Calculated properties

1. CrCaF6 (Fm-3m): OFR2 magnetic moment 0.2 μB per atom